First-principles data

crystal	symmetry	system	functional	remark	result	experiment
Ir$_{3}$SiGe	P2/c, no. 13	2 + 2 superlattice	DFT (PBEsol)	-	E$_{form}$ -0.40 eV per atom	-
Ca$_{4}$Zn$_{2}$Al	R-3m, no. 166	-	HSE06 hybrid DFT	-	average volume per atom 29.1 A^3/atom	-
NbN (niobium mononitride)	P-62m, no. 189	-	RPA@r²SCAN	-	E$_{form}$ -1.19 eV per atom	NbN (hexagonal): formation enthalpy -56.8 kcal/mol, or -1.23 eV/atom
NbSeSH	R3m, no. 160	2 + 2 superlattice	rVV10	-	bulk modulus B 55 GPa	-
FeCoPt6	R-3m	2 + 2 superlattice	r2SCAN meta-GGA	-	DOS near E$_{F}$ (about ±0.4 eV) 0.759 states/eV per atom; spin polarization near the Fermi level -16.10 %; maximum local spin moment 3.554 μB; orbital moment of the most magnetic element 0.081 μB	-
In$_{2}$Al$_{2}$N$_{3}$As	P3m1, no. 156	-	MS2	-	theoretical energy gap 0.00 eV	-
CoCu$_{2}$Al$_{2}$	Imm2, no. 44	-	r2SCAN meta-GGA	-	a 2.776 angstrom; b 3.386 angstrom; unit-cell parameter c 13.11 angstrom; volumetric mass density 6.468 g cm⁻³; nearest-neighbor distance averaged over all atoms 2.454 angstrom; mean bond length at the Cu site for 12-fold coordination 2.600 angstrom	-
ZrTiTa2Co2	Cmmm	1 + 1 superlattice	r2SCAN meta-GGA	-	mean bond length at the Ti site for 15-fold coordination 2.960 angstrom	-
KCl (muriate of potash)	-	-	DFT (PBEsol)	-	maximum zone-centre vibrational frequency of the computational cell 138.3 1/cm	-
Mg4NiPdAl2	P-6m2	1 + 1 superlattice	MACE-MPA-0 (machine-learned potential)	-	Hill shear modulus 42.25 GPa; isotropic Young's modulus in the Voigt–Reuss–Hill (VRH) scheme 106.4 GPa; maximum zone-centre vibrational frequency of the computational cell 318.2 1/cm; Poisson's ratio (Voigt–Reuss–Hill average) 0.259; polycrystalline longitudinal sound velocity 5.886 km s⁻¹; polycrystalline transverse sound velocity 3.358 km s⁻¹	-
Rb$_{2}$Pt$_{3}$Se$_{2}$S$_{2}$	Fmm2, no. 42	1 + 1 superlattice	HSE06@PBE	-	theoretical energy gap 2.11 eV	-
CdHgSn2Se2	Pmma	2 + 2 superlattice	r2SCAN meta-GGA	-	volumetric mass density 7.280 g cm⁻³; nearest-neighbor distance averaged over all atoms 2.844 angstrom; a 5.949 angstrom; b 12.05 angstrom; unit-cell parameter c 9.014 angstrom; mean bond length at the Hg site for 8-fold coordination 3.234 angstrom	-
LuScMn$_{2}$Ru$_{2}$Si$_{4}$	C222, no. 21	-	DFT (PBEsol)	-	average volume per atom 15.2 A^3/atom	-
Mn$_{3}$Ni	P-6m2, no. 187	-	MACE-MPA-0 (machine-learned potential)	-	bulk modulus B 166 GPa	-
CoPdMnNi	R-3m, no. 166	4 + 4 superlattice	r2SCAN meta-GGA	doubtful	E$_{form}$ 0.01 eV per atom	-
Ni$_{3}$GaTe$_{2}$	-	nanosheet, two layers, turned 180°, Te over Ga	HSE06+D3(BJ)	-	theoretical energy gap 0.00 eV	-